Calculations on LaNi4Al in P-6m2, No. 187 with r2SCAN yield a reflectivity for light of wavelength 450 nm of 50 %, a reflectivity for light of wavelength 550 nm of 58 %, a reflectivity for light of wavelength 633 nm of 61 % and a reflectivity for light of wavelength 650 nm of 61 %. Calculations on Ti3TaRh4 in Pmma, No. 51 with r2SCAN yield a reflectivity for light of wavelength 450 nm of 49 %, a reflectivity for light of wavelength 550 nm of 51 %, a reflectivity for light of wavelength 633 nm of 56 % and a reflectivity for light of wavelength 650 nm of 56 %.